Calculated properties

PBEsol gives Cu2HgSnTe2Se2 (Fmm2) a formation energy per atom of -0.17 eV per atom. mBEEF predicts that intermetallic MgYAu₂Cd₂ (P3̄m1) has a formation energy per atom of -0.60 eV per atom. rev-vdW-DF2 predicts that TeAsBr (P3m1) has a formation energy per atom of -0.37 eV per atom. RPA@r2SCAN predicts that magnesium cyanamide (R3̄m) has a formation energy per atom of -0.67 eV per atom. Experiment gives MgCN2 (R-3m) a formation enthalpy of -60.3 kcal/mol (298 K).